Crystal	Symmetry	System	Method	Result
MgIn2SnAs4	I-42m	Ge on As's site	the study of a defect (r2SCAN+rVV10, along one configuration coordinate)	room-temperature linewidth of the acceptor emission band 0.15 eV
YKS$_{2}$	R$\bar{3}$m, #166	phosphorus on the sulfur site (P$_{\mathrm{S}}$)	r2SCAN+rVV10	room-temperature linewidth of the acceptor emission band 0.43 eV; Huang–Rhys parameter S of the defect center 20.9
Ag3SbS4	Pmn21	Pd on Ag's site	the study of a defect (r2SCAN, along one configuration coordinate)	room-temperature linewidth of the acceptor emission band 0.18 eV
Ag$_{6}$SiO$_{8}$S	I4$_{1}$/amd, #141	aluminum on the silicon site (Al$_{\mathrm{Si}}$)	the study of a defect (r2SCAN, along one configuration coordinate)	room-temperature linewidth of the acceptor emission band 0.23 eV
Cd$_{2}$HgSe$_{3}$	Cc, #9	arsenic on the selenium site (As$_{\mathrm{Se}}$)	the study of a defect (r2SCAN+rVV10, along one configuration coordinate)	room-temperature linewidth of the acceptor emission band 0.19 eV
Ni$_{3}$Mg$_{2}$O$_{8}$	C2/m, #12	cobalt on the nickel site (Co$_{\mathrm{Ni}}$)	the study of a defect (r2SCAN, along one configuration coordinate)	room-temperature linewidth of the acceptor emission band 0.22 eV
Ra$_{4}$GeSiS$_{8}$	Pmc2$_{1}$, #26	potassium on the radium site (K$_{\mathrm{Ra}}$)	r2SCAN+rVV10	room-temperature linewidth of the acceptor emission band 0.519 eV
Ag$_{6}$GeO$_{8}$S	I4$_{1}$/amd, #141	gallium on the germanium site (Ga$_{\mathrm{Ge}}$)	the study of a defect (r2SCAN, along one configuration coordinate)	room-temperature linewidth of the acceptor emission band 0.24 eV
HgCu$_{2}$GeTeS$_{3}$	Cm, #8	nickel on the copper site (Ni$_{\mathrm{Cu}}$)	the study of a defect (r2SCAN, along one configuration coordinate)	room-temperature linewidth of the acceptor emission band 0.17 eV
Re$_{3}$Se$_{4}$Cl	P$\bar{1}$, #2	arsenic on the selenium site (As$_{\mathrm{Se}}$)	the study of a defect (r2SCAN+rVV10, along one configuration coordinate)	room-temperature linewidth of the acceptor emission band 0.12 eV